Simulation summary

Compound & Space group & Case & Theory & Remark & Substitutional energy [eV] \\
\hline
SnGe2Si4 & P1 & Tl substituting for Sn (next to 1 Ge, 1 Si and 2 Sn), 1 in 4 & PBEsol & - & 0.41 \\
β-molybdenum digermanide & I4/mmm, no. 139 & point defect Mn$_\text{Mo}$, 1/9 substitution & PBEsol & - & 0.99 \\
Mg2HgZnTe4 & Pm & Bi substituting for Te (next to 1 Hg, 1 Mg and 2 Zn), 1 in 16 & PET-OMat-S (machine-learned potential) & - & 1.48 \\
HgGa$_4$Sb$_4$Se & R3m, no. 160 & point defect Al$_\text{Ga}$ (site 4 of 4), 1/16 substitution & r²SCAN & - & -0.05 \\
V$_6$IrNi & Pm$\bar{3}$, no. 200 & point defect Au$_\text{Ir}$, 1/4 substitution & LDA & doubtful: it includes the strain energy of another functional's geometry & 1.80 \\
Zn6S2Se3Te & Cm & Br substituting for Se (site 2 of 3), 1 in 9 & r²SCAN & doubtful & 1.88 \\
ScBr$_2$I & C2/m, no. 12 & point defect Zr$_\text{Sc}$, 1/8 substitution & optB86b-vdW & doubtful: it includes the strain energy of another functional's geometry & 1.77 \\
Sc$_{12}$TiAl$_3$ & P4/mmm, no. 123 & point defect La$_\text{Sc}$ (site 1 of 5), 1/24 substitution & PET-OMAD-S (machine-learned potential) & - & 0.44 \\
Mg$_2$YBiO$_6$ & R3, no. 146 & point defect Sn$_\text{Bi}$, 1/4 substitution & r²SCAN+rVV10 & doubtful: it includes the strain energy of another functional's geometry & -0.64 \\
SnSb2Te4 & R-3m & Lu substituting for Sb, 1 in 8 & r²SCAN+rVV10 & - & -3.39 \\
Ga$_6$N$_4$PAs & P3m1, no. 156 & point defect Sn$_\text{Ga}$ (site 5 of 6), 1/18 substitution & WC & doubtful: it includes the strain energy of another functional's geometry & 1.47 \\
CaBi$_2$TiO$_6$ & R3, no. 146 & point defect Sb$_\text{Bi}$ (3-fold site), 1/6 substitution & r²SCAN & - & -0.05 \\
SrHOBr & C2/m, no. 12 & point defect F$_\text{O}$, 1/8 substitution & PBEsol & - & 2.55 \\
Nb3Si2 & P4/mbm & Sr substituting for Nb (6-fold site), 1 in 18 & PET-OMat-S (machine-learned potential) & - & 3.31 \\
Ti2Sn3Se10 & P-1 & Te substituting for Se (site 2 of 5), 1 in 20 & HSE06+D3(BJ) & doubtful: it includes the strain energy of another functional's geometry & 0.55 \\
Cu$_3$AsS$_4$ & P$\bar{4}$3m, no. 215 & vanadium substituting for copper, 1/12 substitution & HSE06 & doubtful: it includes the strain energy of another functional's geometry & -1.06 \\
AgBi$_2$S$_3$F & P2$_1$/m, no. 11 & point defect As$_\text{S}$ (6-fold site), 1/12 substitution & r²SCAN+D3(BJ)+SOC & - & 1.49 \\
CuCd$_6$InO$_8$ & P$\bar{4}$2m, no. 111 & point defect Zn$_\text{Cd}$ (site 3 of 3), 1/12 substitution & PET-OMat-S (machine-learned potential) & - & -0.84 \\
GaS (gallium(II) sulfide) & R$\bar{3}$m, no. 166 & point defect Ru$_\text{Ga}$, 1/14 substitution & HSE06+D3(BJ) & doubtful: it includes the strain energy of another functional's geometry & 2.62 \\
Y$_4$AuCu$_2$Zn & R$\bar{3}$m, no. 166 & point defect Li$_\text{Au}$, 1/4 substitution & r²SCAN & - & 2.03 \\
GaAlB$_2$As$_4$ & Amm2, no. 38 & point defect In$_\text{Al}$, 1/4 substitution & r²SCAN+rVV10 & doubtful: it includes the strain energy of another functional's geometry & 1.10 \\
CaSn$_2$ & R$\bar{3}$m, no. 166 & point defect In$_\text{Sn}$ (6-fold site), 1/16 substitution & rev-vdW-DF2 & - & -0.06 \\
HfPtAl & P$\bar{6}$2c, no. 190 & point defect Au$_\text{Pt}$ (9-fold site), 1/12 substitution & HSE06 & - & 1.67 \\
MnRhSi & Pnma, no. 62 & point defect Au$_\text{Rh}$, 1/8 substitution & HSE06 & - & 2.35 \\
NbAu$_2$ & P6/mmm, no. 191 & point defect Ga$_\text{Nb}$, 1/9 substitution & r²SCAN & doubtful & 1.16 \\
ScAgV$_2$O$_7$ & C2, no. 5 & point defect Mo$_\text{V}$, 1/6 substitution & r²SCAN & - & 2.46 \\
YRhZn$_4$ & F$\bar{4}$3m, no. 216 & point defect Sc$_\text{Y}$, 1/4 substitution & LDA & doubtful: it includes the strain energy of another functional's geometry & -0.06 \\
CuHg$_2$InS$_4$ & Pmn2$_1$, no. 31 & point defect Ge$_\text{In}$, 1/4 substitution & LDA & - & 1.45 \\
ZnSnSb2 & I-42d & In substituting for Sn, 1 in 8 & LDA & doubtful: it includes the strain energy of another functional's geometry & -0.04 \\
MnPtSe$_4$ & C2/m, no. 12 & vanadium substituting for manganese, 1/6 substitution & PET-OMat-S (machine-learned potential) & not the ground state; doubtful: it includes the strain energy of another functional's geometry & -0.24 \\
MgCu2SiS2Se2 & Fmm2 & In substituting for Si, 1 in 4 & r²SCAN+SOC & doubtful: it includes the strain energy of another functional's geometry & 0.34 \\
Ni$_3$In & P6$_3$/mmc, no. 194 & point defect Cd$_\text{In}$, 1/6 substitution & SevenNet-0 (machine-learned potential) & - & 0.73 \\